compound & system & functional & remark & result \\
\hline
W(Ta) Σ3 (112)/[1-10] symmetric tilt grain boundary, bcc W host with Ta at the boundary & solute on the W site 1.4 Å away from the interface plane, boundary area of 0.74 nm² per solute atom & r2SCAN & this method missed its lab check & dopant or impurity segregation energy, bulk W substitutional site as zero (negative if trapped) 0.11 eV \\
interfacial Al at coincident W(001)/TiN(001) & one solute per 0.80 nm² of interface, lattice-matched at 8:9 surface cells with a 45° twist, mismatch strain of -0.2% and -0.2% taken up by TiN & r2SCAN & not checked against measurements; an idealized interface, with no sites tried inside the TiN & lowest segregation energy, referenced to a substitutional site in bulk W (negative values favour segregation) -1.00 eV \\